Computed values

According to HSE06 on r2SCAN geometries, an O atom (bonded to 1 In, 1 Ga and 1 Zn at 1.80 to 2.11 Å) in amorphous InGaZnO4 (cooled at 270 K/ps) (defect-free, quenched sample 7) (remark: such values missed their lab check; a learned potential made the glass) has a C_Q (e²qQ/h) of ¹⁷O of 3.87 MHz.